First-principles data

* LiAc4RhO8 (Cmmm): r2SCAN magnetization M 0.00 μB per atom
* In$_{4}$PdNiSr$_{2}$ (Amm2, orthorhombic): r2SCAN per-atom electron population of the occupied In(5p) states 2.4, barycentre of the filled part of the In 5p band referenced to the Fermi energy -2.49 eV
* Ca2HfPt7P3 (I-4m2): r2SCAN bare conduction-electron plasma energy E$_{p}$ 2.90 eV, minimum Drude plasma frequency over polarization directions 2.09 eV, energy of the lowest plasmon mode 14.51 eV, fraction of incident sunlight absorbed by an opaque specimen 48 %, VLT (10 nm film) 27 %, spectral extent of optical hyperbolicity 0.00 eV
* SnGaIn$_{4}$ (P4/mmm, tetragonal): r2SCAN optical dielectric constant (real part, 633 nm) -33, imaginary dielectric function ε$_{2}$(633 nm) 16
* Ni$_{2}$Zr$_{4}$S (C2/m, monoclinic): r2SCAN optical dielectric constant (real part, 633 nm) -1.9, imaginary dielectric function ε$_{2}$(633 nm) 19
* FeAcLaN$_{3}$ (P2$_{1}$/m, monoclinic): HSE06 computed smallest direct gap 1.61 eV, bandgap calculated with spin–orbit coupling (SOC) 1.48 eV
* SnIn$_{6}$Cl$_{8}$ (R$\bar{3}$, rhombohedral): r2SCAN+rVV10 principal EFG component V$_{zz}$ at the In site -5.92 ×10²¹ V/m², asymmetry parameter of the electric field gradient at In 0.76, magnitude of the In quadrupole coupling constant 110 MHz, frequency of the uppermost In NQR line 17.5 MHz, principal EFG component V$_{zz}$ at the Sn site 0.90 ×10²¹ V/m², asymmetry parameter of the electric field gradient at Sn 0.00
* strontium yttrium tantalate (Sr$_{2}$YTaO$_{6}$) (C2/m, monoclinic): r2SCAN elastic constant C$_{46}$ -7.6 GPa
* CoC$_{2}$O$_{4}$·2H$_{2}$O (C2/c, monoclinic): r2SCAN+U+rVV10 m$_{h}$* (17° from c*) 7.8 m_e, hole mass along the b-axis 11 m_e
* AgLi$_{3}$At$_{4}$ (I$\bar{4}$2m, tetragonal): r2SCAN+rVV10 electron density-of-states effective mass 0.24 m_e, 300 K effective density of conduction-band states N$_{C}$ 2.9e+18 per cm³, energy separation to the next conduction band 1.24 eV, hole effective mass 1.3 m_e, m$_{h}$* (DOS) 3.1 m_e, effective DOS N$_{v}$ (T = 300 K) 1.4e+20 per cm³
* Pt$_{4}$NiV$_{5}$ (P4/mmm, tetragonal): r2SCAN logarithmic volume derivative of the magnetic moment 4.85, B 211 GPa
* half-Heusler BiPtHo: r2SCAN atomic volume 24.7 Å3/atom